Calculated properties

* Cu₃Pd₃Sc₂ in No. 47: DFT (r2SCAN) average partial charge on scandium by Bader partitioning 1.64 e, average partial charge on palladium by Bader partitioning -0.81 e, average partial charge on copper by Bader partitioning -0.28 e